DFT results

PET-MAD, on structures that it relaxed and DFT didn't gives HgAgSe(201) (space group C2/m) (remark: on (201), S next to Ag and Hg, H to Se) a barrier to splitting gaseous H2S by a learned potential, which relaxed the structures of 0.69 eV, a barrier to splitting adsorbed H2S by a learned potential, which relaxed the structures of 1.09 eV, a transition-state energy for splitting H2S by a learned potential, which relaxed the structures of 0.69 eV and an energy of H2S's fragments side by side by a learned potential, which relaxed the structures of 0.41 eV.